First-principles data

Crystal  Case  Theory  Remark  Result  experiment
interstitial F at the SiO2/Si0.75Ge0.25(001) interface  1.66×10¹⁴ per cm²  r²SCAN  another sort of site lies lower; a lone dopant may differ; an idealized interface; this method failed its lab check  segregation energy from bulk Si0.75Ge0.25 -1.57 eV  -
Pd on CdTe(110)  -  r²SCAN  -  γ_int 0.02 J m-2  -
CaMo/amorphous HfO2  -  r²SCAN  a learned potential made the glass; this method failed a lab check: effective work function on HfO₂  EWF 3.227 eV  -
ReB2 deposited on Si(100)  -  r2SCAN with HSE06 band edges  this method failed its lab check  electron Schottky barrier 0.46 eV; hole Schottky barrier 0.66 eV  -
Pt in place of Ni at the interface of NiSi(001) on Si(001)  1.12×10¹⁴ per cm²  r²SCAN  the contact is strongly strained; an idealized interface; this method failed its lab check  substitutional impurity energy in the bulk of the silicon, referenced to the principal interfacial site 2.07 eV; energy on the Ni site in the first atomic layer of NiSi relative to the main interface site 0.03 eV; substitutional impurity energy in the first atomic plane of silicon, referenced to the principal interfacial site -0.06 eV; ΔE vs. main interface site (Ni site, 3rd atomic layer of NiSi) 0.03 eV; ΔE vs. main interface site (Ni site, NiSi atomic layer 4) 0.00 eV; ΔE (substituting for Ni in bulk NiSi, relative to the main interface site) 0.27 eV  -
CuGaSe2(110) [I-42d] on top of Ga2AsP(112) [P-4m2] [zincblende (110)], lattice match 2  -  r2SCAN+rVV10  -  work of separation W_sep 1.45 J m-2; smallest atom-to-atom distance between the two slabs 2.21 Å; interfacial dipole step Δ_dip 0.05 eV  -
film of AlSb(111)B [F-43m] on InAs(111)A [F-43m], lattice match 4  -  r2SCAN+rVV10 with HSE06 band edges  not checked against measurements  valence band offset ΔEv (positive if lower in InAs) 0.17 eV; conduction band offset ΔEc (positive if lower in InAs) 1.43 eV  the interface of AlSb with InAs: conduction band offset 1.35 eV (in size); the interface of InAs with AlSb: valence band offset 0.11 eV (AlSb's edge is the higher, 300 K)
amorphous Dy0.7Y0.3O1.5/3C-SiC  -  dielectric-dependent PBE0  a learned potential made the glass; this method failed its lab check; 4f levels left out  calculated gate dielectric bandgap 5.405 eV  -